DFT results

* bare Ru(0001), surface Ru atom (bonded to 9 Ru, and to C of the adsorbate; 0.1 Å above the adsorbate-free surface's top heavy atom; one of 2 alike) beside reacted RuCpEt(CO)2 (split into C8H10ORu (on Ru) and CO (on Ru)), coverage 0.99 per nm²: RPBE ΔSCF on r²SCAN+rVV10 geometries (remark: its lab check passed, but had no case like this; other products may be lower) core-level Ru 3d5/2 binding energy (from the Fermi level, calibrated to one measured line) 279.60 eV, core-level Ru 3d5/2 binding-energy shift (relative to the substrate's own line) -0.40 eV